First-principles data

CsWF4 (P4/mmm) by r²SCAN+U => crystal density 5.57 g/cm3, formation energy ΔE_cp relative to the most competing phases 97 meV/atom
ordered NbI2.5Cl0.5 (P-1) by r²SCAN+rVV10 => crystal density 5.58 g/cm3, formation energy ΔE_cp relative to the most competing phases 16 meV/atom, cohesive energy E_c 3.55 eV per atom
K2OsTaO6 (P63/mmc) by DFT (r2SCAN) => crystal density 7.03 g/cm3, formation energy ΔE_cp relative to the most competing phases 17 meV/atom, cohesive energy E_c 5.67 eV per atom
Li2RuCuAs2 (P-4m2), no spin by r²SCAN+rVV10 => crystal density 5.93 g/cm3, cohesive energy E_c 3.76 eV per atom, DOS(E_F) 0.719 per eV per atom
LuYS3 (Pnma) by DFT (r2SCAN) => crystal density 5.26 g/cm3, formation energy ΔE_cp relative to the most competing phases 27 meV/atom, cohesive energy E_c 5.80 eV per atom
Ba2MoO5 (Pnma) by DFT (r2SCAN) => crystal density 6.12 g/cm3, formation energy ΔE_cp relative to the most competing phases -31 meV/atom, cohesive energy E_c 5.81 eV per atom
Ir2B3 (Cm), no spin by DFT (r2SCAN) => crystal density 13.49 g/cm3, cohesive energy E_c 6.69 eV per atom, DOS(E_F) 0.213 per eV per atom
rutile CrO2 by r²SCAN+U => crystal density 4.90 g/cm3, DOS(E_F) 0.14 per eV per atom [lab value: density 4.83 g/cm³ (rutile)]
Ag2HgSnSe4 (I-4) by r²SCAN+rVV10 => crystal density 6.37 g/cm3, cohesive energy E_c 2.94 eV per atom, DOS(E_F) 0.002 per eV per atom [lab value: Ag2HgSnSe4 (orthorhombic, Pmn21): density 6.523 g/cm³ (calculated from X-ray data)]
Mg2RuCuAs2 (P4/nmm), no spin by r²SCAN+rVV10 => crystal density 6.02 g/cm3, cohesive energy E_c 3.87 eV per atom, DOS(E_F) 0.286 per eV per atom
Rb2AgTmCl6 (Fm-3m) by r²SCAN+rVV10 => crystal density 3.81 g/cm3, formation energy ΔE_cp relative to the most competing phases 13 meV/atom
KCuMnF6 (C2/c) by DFT (r2SCAN) => crystal density 3.31 g/cm3, formation energy ΔE_cp relative to the most competing phases 30 meV/atom, cohesive energy E_c 4.05 eV per atom
ScCo2Al (Fm-3m) by DFT (r2SCAN) => crystal density 6.00 g/cm3, formation energy ΔE_cp relative to the most competing phases 3 meV/atom, cohesive energy E_c 4.69 eV per atom, DOS(E_F) 0.30 per eV per atom
PdSeO3 (P21/m) by DFT (PBE) => crystal density 4.57 g/cm3, formation energy ΔE_cp relative to the most competing phases -9 meV/atom, cohesive energy E_c 3.76 eV per atom
Gd2Pt2Pb (P4/mbm) by DFT (r2SCAN) => crystal density 13.20 g/cm3, formation energy ΔE_cp relative to the most competing phases -22 meV/atom, cohesive energy E_c 5.54 eV per atom, DOS(E_F) 0.45 per eV per atom
GeOS (Pmc21) by r²SCAN+D4 => crystal density 3.15 g/cm3, formation energy ΔE_cp relative to the most competing phases 73 meV/atom
UNiBeTe (P21/m) by r²SCAN+rVV10 => crystal density 9.33 g/cm3, formation energy ΔE_cp relative to the most competing phases 163 meV/atom, cohesive energy E_c 4.85 eV per atom, DOS(E_F) 0.48 per eV per atom
Ba3WO6 (P21/c) by DFT (r2SCAN) => crystal density 6.77 g/cm3, cohesive energy E_c 6.03 eV per atom
LaRuI (P-3m1) by r²SCAN+rVV10 => crystal density 6.47 g/cm3, formation energy ΔE_cp relative to the most competing phases 102 meV/atom, cohesive energy E_c 5.01 eV per atom, DOS(E_F) 0.56 per eV per atom
AgInI4 (R3) by DFT (PBE) => crystal density 3.58 g/cm3, formation energy ΔE_cp relative to the most competing phases -27 meV/atom, cohesive energy E_c 2.14 eV per atom
Tl2LuYO4 (P3m1) by DFT (r2SCAN) => crystal density 8.86 g/cm3, formation energy ΔE_cp relative to the most competing phases 42 meV/atom, cohesive energy E_c 5.62 eV per atom
Bi2ZnTe4 (R3m) by r²SCAN+rVV10 => crystal density 6.99 g/cm3, formation energy ΔE_cp relative to the most competing phases 57 meV/atom, cohesive energy E_c 2.69 eV per atom
NaLa(CO3)2 (Pmc21) by DFT (PBE) => crystal density 3.16 g/cm3, cohesive energy E_c 6.10 eV per atom
NaLaTiO4 (P4/nmm) by DFT (r2SCAN) => crystal density 4.91 g/cm3, formation energy ΔE_cp relative to the most competing phases 2 meV/atom, cohesive energy E_c 6.25 eV per atom